Simulation summary

Within r2SCAN, interstitial Ga atom in the vicinity of the a-Al2O3/a-InGaZn4O7 interface (1.0 Å into the amorphous InGaZn4O7 from interface 1, bonded to 5 O at charge +3, bonded to 3 O + 1 Zn at charge +1, Fermi level at the VBM of amorphous InGaZn4O7, against α-Ga) (remark: one site in one model; includes a wider rearrangement of the stack; the defect moves or rebonds away from this site; not checked against measurements) is found to have a formation energy of the +3 charge state of -5.24 eV, a formation energy of the +2 charge state of -2.41 eV and a formation energy of the +1 charge state of -1.16 eV.
Within HISS, Ti on Si's site near the interface of Si4O5N2 on Si(001) (1.5 Å into the amorphous Si4O5N2 from interface 2, at a site bonded to 1 N + 3 O, Fermi level at the VBM of Si, against hcp Ti and Si) (remark: one site in one model; a hybrid's energy for a metal is a doubtful reference; not checked against measurements) is found to have a formation energy of the 0 charge state of -0.13 eV and a formation energy of the -1 charge state of 1.72 eV.
interstitial O near the interfaces of the Si(110)/SiO2/HfO2 stack (0.0 Å into the amorphous SiO2 from interface 1, the upper (110) face of Si against SiO2, bonded to 2 Si at charge +2, bonded to 2 Si at charge 0, Fermi level at the VBM of Si, against O2 molecules) was studied in HISS (remark: one site in one model; its rebonding leaves an atom further out short of a bond; a charge may be bound only by the small cell; not checked against measurements), where its formation energy of the +2 charge state equals -3.33 eV.
Within RPBE//rev-vdW-DF2, CH3O on I-precovered Mo(110) (6.2 I/nm²) (supercell area of 1.12 nm²) (remark: the same calculation in rev-vdW-DF2 missed its lab check on clean surfaces) is found to have an energy of formation from CH4(g), H2O(g) and H2(g) of 0.99 eV and a coverage-induced change in adsorption energy from the clean surface (positive if weaker) of 0.68 eV.
Within RPBE//rev-vdW-DF2, CH2C(CH2)NCHCHN adsorbate on NiAl(100), Al-terminated (remark: the same calculation in rev-vdW-DF2 missed its lab check) is found to have an energy of formation from CH4(g), NH3(g) and H2(g) of 5.51 eV.
Within HISS, silicon interstitial close to the SiO2/Si3N4 interface (6.6 Å into the amorphous Si3N4 from interface 2, bonded to 4 N at charge +4, bonded to 1 H + 2 N + 1 Si at charge -2, Fermi level at the VBM of amorphous Si3N4, against Si) (remark: one site in one model; its rebonding leaves an atom further out short of a bond; the defect moves or rebonds away from this site; not converged with the cell's size; not checked against measurements) is found to have a formation energy of the +2 charge state of -4.79 eV and a formation energy of the +1 charge state of -2.17 eV.
the C interstitial near the SiO2/4H-SiC(11-20) interface (2.5 Å into the amorphous SiO2 from interface 2, bonded to 2 O + 1 Si at charge +2, bonded to 2 O + 1 Si at charge -2, Fermi level at the VBM of 4H-SiC, against graphite) was studied in HISS (remark: one site in one model; includes a wider rearrangement of the stack; its rebonding leaves an atom further out short of a bond; the defect moves or rebonds away from this site; not converged with the cell's size; not checked against measurements), where its formation energy of the +2 charge state equals 2.19 eV.
Ti(HN(CH3)2)(N(CH3)2)Cp(NH) adsorbed on N/Ti-terminated TiN(100) was studied in rev-vdW-DF2 (remark: this method missed its lab check; some starts fell apart, so it may be short-lived), where its formation energy ΔE_f with respect to solid titanium and gaseous CH4, NH3 and H2 equals 5.87 eV.